{"compound": "Cl1 Li1 N1 Nb1", "space_group": "P-6m2, #187", "method": "MACE-MPA-0 (machine-learned potential)", "remark": "without LO-TO splitting", "highest optical phonon frequency at Γ [cm-1]": 607}
{"compound": "Ba1 In3 Sn3 Zr1", "space_group": "P4mm, #99", "method": "PBE", "mean atomic volume [A^3/atom]": 27.4}
{"compound": "ordered Mg0.5Zn0.5Se", "space_group": "P-4m2, #115", "method": "GW (G0W0 from PBE)", "computed smallest valence-to-conduction band gap at the same k-point [eV]": 3.068}
{"compound": "Cd1 Pb1 Te2", "space_group": "R-3m, #166", "method": "r2SCAN", "remark": "doubtful: the gap is so narrow that the bands may be crossed or inverted", "computed bandgap energy [eV]": 0.04}
{"compound": "As1 Au1 Cl1 Sb1", "space_group": "P3m1, #156", "method": "PBE+D3(BJ)", "near-Fermi-level density of states (DOS, window half-width ≈ 0.4 eV) [states/eV per atom]": 0.440}
{"compound": "ordered AlP0.25As0.75", "space_group": "Pm, #6", "method": "PBEsol", "reciprocal of the direction-averaged inverse hole effective mass [m_0]": 0.312, "modulus of rigidity (Hill average) [GPa]": 39.41, "Young's modulus E in the Hill approximation [GPa]": 100.8, "VRH Poisson's ratio": 0.278, "Vickers hardness (empirical model) [GPa]": 5.951}
{"compound": "ScGaN2", "space_group": "P4/mmm", "method": "PBE", "remark": "doubtful", "modulus of rigidity (Hill average) [GPa]": 129.6, "Young's modulus E in the Hill approximation [GPa]": 317.1, "second-order elastic constant C11 [GPa]": 397.7, "second-order elastic constant C12 [GPa]": 57.46, "second-order elastic constant C13 [GPa]": 126.9, "second-order elastic constant C33 [GPa]": 302.4}
{"compound": "Na1 Nb1 O3", "space_group": "R3c, #161", "system": "+1.6% biaxial strain parallel to (0001)", "method": "PBEsol", "strain energy [meV per atom]": 4.017, "mean in-plane stress σ_∥ (positive = tensile) [GPa]": 3.568}
{"compound": "Al1 Ga2 N4 Y1", "space_group": "Pm, #6", "method": "revTPSS", "average electron effective mass [m_0]": 0.17}
{"compound": "trigonal Se", "space_group": "P3221", "measured": "hole mass = 1.4 m_e (trigonal, density-of-states)", "method": "PBEsol+D3", "remark": "doubtful: the gap is so narrow that the bands may be inverted", "reciprocal of the direction-averaged inverse hole effective mass [m_0]": 0.126}
{"compound": "Hf1 O2", "space_group": "Pbca, #61", "measured": "Hf1 O2 (monoclinic, P21/c): band gap = 5.7 eV", "method": "PBE", "computed bandgap energy [eV]": 4.31}
{"compound": "Au4 La1 Na1 O8", "space_group": "I-4, #82", "method": "PBE+D3", "reciprocal of the direction-averaged inverse hole effective mass [m_0]": 3.637}
{"compound": "Ge1 S4 Y2", "space_group": "I-4m2, #119", "system": "+0.75% uniaxial strain parallel to [001]", "method": "PBE", "unit cell dimension a [Å]": 5.497, "c lattice constant [Å]": 11.08, "density ρ [g/cm3]": 3.756, "average nearest-neighbor distance ⟨d_NN⟩ [Å]": 2.723, "shortest bond length from S to its first coordination sphere [Å]": 2.714, "longest S–X distance (X = first-shell neighbor) [Å]": 2.818}
{"compound": "O6 Pb2 Sn1 Ti1", "space_group": "P4mm, #99", "method": "PBE", "second-order elastic constant C44 [GPa]": 17.27, "VRH Poisson's ratio": 0.316, "polycrystalline longitudinal sound velocity [km/s]": 3.800, "polycrystalline transverse sound velocity [km/s]": 1.972, "Debye characteristic temperature from elastic data [K]": 268.2, "reciprocal of the direction-averaged inverse hole effective mass [m_0]": 0.705}
{"compound": "Cl2 Zn1", "system": "two-dimensional structure, strained -1% along both in-plane axes", "method": "revPBE+D3(BJ)", "computed smallest valence-to-conduction band gap at the same k-point [eV]": 4.702}
{"compound": "HfPbSi4N8", "space_group": "Pm", "method": "HSE06", "computed bandgap energy [eV]": 2.22}
{"compound": "Zn6WO8", "space_group": "Fm-3m", "system": "at 4 GPa", "method": "r2SCAN+rVV10", "computed bandgap energy [eV]": 0.00}
{"compound": "HgZnS2", "space_group": "P3m1", "system": "-1.6% uniaxial strain along [0001]", "method": "PW91", "lowest Γ-point phonon frequency excluding acoustic modes (imaginary reported as negative) [cm-1]": 34.79}
{"compound": "ordered W0.5Mo0.5N", "space_group": "P6_3/mmc, #194", "system": "under biaxial strain of +3% in the (0001) plane, other dimensions fixed", "method": "vdW-DF-cx", "near-Fermi-level density of states (DOS, window half-width ≈ 0.2 eV) [states/eV per atom]": 0.396}
{"compound": "Cd1 O7 Pb1 Si2", "space_group": "C2, #5", "method": "PBE", "remark": "doubtful: it includes the strain energy of another functional's geometry", "formation energy [eV per atom]": -1.87}
{"compound": "ordered In0.4Ga0.2Al0.4P", "space_group": "R3m, #160", "system": "+2.4% uniaxial strain parallel to [1-100]", "method": "r2SCAN", "computed bandgap energy [eV]": 1.36}
{"compound": "Ga1 In5 Se2 Te4", "system": "two-dimensional structure, strained +3% along both in-plane axes", "method": "HSE06", "ionization potential [eV]": 5.86}
{"compound": "Cl2 O1 Sr2", "space_group": "Cmmm, #65", "method": "WC", "formation energy [eV per atom]": -2.78}
{"compound": "GeS", "space_group": "F-43m", "method": "LDA", "remark": "doubtful: it includes the strain energy of another functional's geometry", "ΔE relative to the B1 phase [meV per atom]": 393.8}